First-principles data

Li$_2$Mg$_3$SnP$_4$ (space group I-42m) by the study of doping limits (r2SCAN, against HSE06's band edges) => p-type doping limit above the valence-band top 0.97 eV, n-type doping limit below the conduction-band bottom 0.80 eV, lower doping limit 0.80 eV
In$_4$Ga$_2$O$_9$ (space group Cmcm) by the study of doping limits (r2SCAN, against HSE06's band edges) => p-type doping limit above the valence-band top 1.53 eV, n-type doping limit below the conduction-band bottom -1.85 eV
ordered Sn$_{0.125}$Ge$_{0.875}$ (space group P6$_3$mc) by the study of doping limits (r2SCAN, against HSE06's band edges) => p-type doping limit above the valence-band top -1.63 eV, n-type doping limit below the conduction-band bottom -0.75 eV
InGaTeO$_6$ (space group P321) by the study of doping limits (r2SCAN, against HSE06's band edges) => p-type doping limit above the valence-band top 1.75 eV, n-type doping limit below the conduction-band bottom -1.17 eV
Rb$_{27}$Li$_5$Si$_{32}$ (space group P1) by the study of doping limits (r2SCAN, against HSE06's band edges) => p-type doping limit above the valence-band top 0.66 eV, n-type doping limit below the conduction-band bottom 0.85 eV, lower doping limit 0.66 eV
rock-salt magnesium sulfide (space group Fm-3m) by the study of doping limits (r2SCAN, against HSE06's band edges) => p-type doping limit above the valence-band top 0.02 eV, n-type doping limit below the conduction-band bottom 0.10 eV
Na2YIO6 (space group P21/c) by the study of doping limits (r2SCAN, against HSE06's band edges) => p-type doping limit above the valence-band top 1.99 eV
ordered Ba$_{0.5}$Sr$_{0.5}$Zr$_{0.5}$Ti$_{0.5}$N$_2$ (space group P4mm) by the study of doping limits (r2SCAN, against HSE06's band edges) => p-type doping limit above the valence-band top 0.38 eV, n-type doping limit below the conduction-band bottom -0.89 eV
TlY2CuO4 (space group P-3m1) by the study of doping limits (r2SCAN, against HSE06's band edges) => p-type doping limit above the valence-band top 0.30 eV
CdIn$_3$GeN$_5$ (space group C222$_1$) by the study of doping limits (r2SCAN, against HSE06's band edges) => p-type doping limit above the valence-band top 2.05 eV, n-type doping limit below the conduction-band bottom -1.86 eV
SrSnN2 (space group R-3m) by the study of doping limits (r2SCAN+rVV10, against HSE06's band edges) => p-type doping limit above the valence-band top 1.25 eV, n-type doping limit below the conduction-band bottom -0.01 eV
cadmium cyanamide (CdCN$_2$) (space group R-3m) by the study of doping limits (r2SCAN, against HSE06's band edges) => p-type doping limit above the valence-band top 0.53 eV, n-type doping limit below the conduction-band bottom 0.97 eV
Zn$_4$AsS$_2$Cl (space group I-4) by the study of doping limits (r2SCAN, against HSE06's band edges) => p-type doping limit above the valence-band top 1.15 eV, n-type doping limit below the conduction-band bottom 1.06 eV, lower doping limit 1.06 eV
CaTa$_2$O$_4$ (space group Pmm2) by the study of doping limits (r2SCAN, against HSE06's band edges) => p-type doping limit above the valence-band top -0.83 eV, n-type doping limit below the conduction-band bottom 1.15 eV
NaScTe$_2$ (space group R-3m) by the study of doping limits (r2SCAN, against HSE06's band edges) => p-type doping limit above the valence-band top -0.43 eV, n-type doping limit below the conduction-band bottom -0.44 eV
calcium plumbate (Ca$_2$PbO$_4$) (space group Pbam) by the study of doping limits (r2SCAN, against HSE06's band edges) => p-type doping limit above the valence-band top 1.17 eV, n-type doping limit below the conduction-band bottom -0.05 eV
ordered In$_{0.95}$Al$_{0.05}$Sb$_{0.2}$As$_{0.8}$ (space group P1) by the study of doping limits (r2SCAN, against HSE06's band edges) => p-type doping limit above the valence-band top -0.56 eV, n-type doping limit below the conduction-band bottom -1.03 eV
ZnCN2 (space group I-42d) by the study of doping limits (r2SCAN, against HSE06's band edges) => p-type doping limit above the valence-band top 1.21 eV, n-type doping limit below the conduction-band bottom 0.79 eV
Sc$_2$Ti$_3$O$_9$ (space group C2/c) by the study of doping limits (r2SCAN, against HSE06's band edges) => p-type doping limit above the valence-band top 2.34 eV, n-type doping limit below the conduction-band bottom 0.35 eV
Rb2Zn3Sn2S8 (space group C2) by the study of doping limits (r2SCAN, against HSE06's band edges) => p-type doping limit above the valence-band top 0.94 eV, n-type doping limit below the conduction-band bottom 1.07 eV, lower doping limit 0.94 eV
ordered InSb$_{0.5}$As$_{0.5}$ (space group P2$_1$2$_1$2$_1$) by the study of doping limits (r2SCAN+rVV10, against HSE06's band edges) => p-type doping limit above the valence-band top -0.40 eV, n-type doping limit below the conduction-band bottom -0.56 eV
LiNbO3-type zinc metastannate by the study of doping limits (r2SCAN, against HSE06's band edges) => p-type doping limit above the valence-band top 1.83 eV, n-type doping limit below the conduction-band bottom -0.83 eV
Na$_3$SeF (space group Pm-3m) by the study of doping limits (r2SCAN, against HSE06's band edges) => p-type doping limit above the valence-band top -0.10 eV, n-type doping limit below the conduction-band bottom 0.12 eV
RuOsP$_4$ (space group P2/m) by the study of doping limits (r2SCAN+rVV10, against HSE06's band edges) => p-type doping limit above the valence-band top -0.49 eV, n-type doping limit below the conduction-band bottom -0.58 eV